Simulation summary

One Cl2 molecule in amorphous SiO2 with one OH group to six Si (modelled as Si36O75H6) (at one cell's bottleneck, centred 0.73 Å from the nearest atom of the undisturbed glass, closest contact Cl to H 2.31 Å) was studied in r2SCAN+rVV10 (remark: the glass is a bond-switching model), where its hop distance over the barrier equals 2.0 Å, its maximum host-atom displacement between the endpoints of the migration step equals 0.5 Å, its migration energy E_m for that individual jump from its shallower side, computed with coarser settings equals 0.15 eV and its E_TS − E(deeper site) for that single hop at coarser settings equals 0.28 eV.
The ligand transfer F* + Si(CH3)3(NMe2) → NMe2* + SiF(CH3)3, which hands NMe2 to a top Sc atom (originally bonded to 5 F) on fivefold site of ScF₃(100) (1.62 nm² supercell) was studied in r2SCAN+rVV10 (remark: not checked against measurements; the product has a lower form), where its reaction energy ΔE = E(separated products) − E(separated reactants) equals 0.75 eV and its energy of the desorbed gaseous product relative to its adsorbed state equals 1.27 eV.
A Ga atom (bonded to 5 O; 2.62 Å from the defect) at an O vacancy with one H 3.6 Å away (charge -1; as H on metal; the missing O was bonded to 1 In and 2 Ga; the metals nearest to the vacant site are In at 1.5 Å, Ga at 1.7 Å, In at 2.5 Å, Ga at 3.0 Å and Ga at 3.3 Å) in amorphous oxide of In and Ga in the atomic ratio 1:2 was studied in LAK on r2SCAN geometries (remark: such values missed their lab check; a learned potential made the glass; metals trap two of the electrons, and in HSE06 such forms are almost never as stable as charge +1; the sign means little, as η is near 1), where its ⁷¹Ga C_Q equals 22.5 MHz.
Within HSE06 on r2SCAN geometries, cleavage on the (001) plane of TiO₂ (P4₂/mnm, No. 136) (rutile phase, mixed Ti/O termination on both faces, cut through a 1.48 Å interlayer gap) (remark: not checked against measurements; may depend on the slab's thickness) is found to have a relaxed work of separation W_sep in the 1×1 surface cell (both surfaces combined) of 3.07 J m⁻².
An O atom (bonded to 2 In and 1 Zn; 3.45 Å from the defect) at interstitial H (charge +1; as a hydroxyl; nearest metals In at 2.6 Å, Ga at 2.6 Å, In at 2.7 Å, In at 3.1 Å and In at 3.2 Å) in amorphous In-Ga-Zn oxide (In:Ga:Zn = 2:1:3) was studied in r²SCAN (remark: not checked against measurements; a learned potential made the glass; includes a lasting rearrangement of the glass; without the cell's charged background, about 0.2 eV higher per unit of positive charge; with the core hole its sign may differ), where its initial-state O 1s binding energy relative to the average for oxygen in the defect-free film equals -0.33 eV and its initial-state O 1s core-level binding energy shift relative to the same atom in the defect-free structure equals 0.03 eV.
Within r2SCAN+rVV10//rev-vdW-DF2, the dissociation of surface-bound SiI₃OCH(CH₂N(CH₃)₂)(CH₃) into surface-bound 1-dimethylamino-2-propoxide (dmap) and SiI₃ on Ni/Si-terminated NiSi(010) (axes b < a < c) (dmap: 1-dimethylamino-2-propoxide) (remark: the same calculation in rev-vdW-DF2 missed its lab check; the path may rise further; it probably has a faster way to split; only an estimate, as no saddle converged) is found to have an E_TS − E(gas-phase reactant) of -1.74 eV.
The reaction PH3(g) + CH3* → PH2* + CH4(g) (exchange with a surface group; the molecule's H atom bonds to the surface group's C atom, and the rest of the molecule stays on the surface) at a surface Ga atom on otherwise uncovered (110) surface of GaSb (with an H-terminated Sb neighbour, 1.58 nm² supercell) was studied in r2SCAN+rVV10, where its zero-point correction to E_a from the adsorbed state equals -0.09 eV, its zero-point vibrational contribution to the energy of the activated complex, relative to the separated reactants equals -0.01 eV, its zero-point vibrational energy (ZPVE) correction to the adsorption energy of the reactant before it reacts equals 0.07 eV and its ΔE_ZPE of the overall reaction, from separated reactants to separated products equals 0.06 eV.
Within LDA, a 6-layer stack of MoS2 in AbA CaC AbA CaC AbA BcB stacking (sites lettered from the bottom, anions in capitals) (remark: not checked against measurements) is found to have a fixed lattice constant (a = a_monolayer) of 3.120 Å, a potential step (top vacuum minus bottom vacuum) of -83.3 mV and an out-of-plane dipole moment per unit area P_2D (positive upward) of -0.738 pC/m.
Within r2SCAN + transition-state theory with a kT/h prefactor, O vacancy near the amorphous Hf₀.₅Zr₀.₅O₂/amorphous SiO₂ interface (0.3 Å into the amorphous Hf0.5Zr0.5O2 from interface 1, total charge +2, reaction: H in the O vacancy + H on a nearby anion → the vacancy + H2) (remark: one path at one site in one model; may include a change elsewhere in the stack; more than one step, with one saddle converged; not checked against measurements) is found to have a log10 of the zero-point-energy-corrected forward reaction frequency in Hz (s⁻¹) at 125 °C of -11.4, a log10 of the zero-point-energy-corrected forward reaction frequency in Hz (s⁻¹) at 400 °C of -1.2, a log10 of the ZPE-corrected reverse rate constant in s⁻¹ at 125 °C of -9.0 and a log10 of the ZPE-corrected reverse rate constant in s⁻¹ at 400 °C of 0.2.
Within LAK on r2SCAN geometries, Si (Fd-3m) with In on 0.781% of the Si sites (3.9×10²⁰ cm⁻³) (periodic array of neutral dopants, at the undoped r2SCAN lattice, no spin-orbit coupling) (remark: not checked against measurements) is found to have a depth of the Fermi level below the VBM of 0.148 eV and an E_CBM − E_F of 1.145 eV.
Within HSE, a Sr dopant on a Hf site neighboring a Ti dopant on a Hf site in monoclinic HfO₂ (charge -1, spin 1/2, about C1 symmetry, nucleus: Sr with 7 O at 2.27 to 2.55 Å, part of the defect, 4.45 Å from the atom with the most spin) (remark: this charge is never the stable one; the sign means little, as η is near 1) is found to have a ⁸⁷Sr quadrupole coupling e²Qq/h of 85.5 MHz and a η_EFG of 0.99.
Re on Pt's site at the top of the slip by 1/6[11-2] on (111) in Pt (Fm3̄m, No. 225) was studied in RPBE on r2SCAN geometries (remark: not checked against measurements; the reference site may not be converged), where its segregation energy at the site closest to the fault plane (negative = bound) equals -0.011 eV and its segregation energy at the lowest-energy site near the fault (negative = bound) equals -0.039 eV.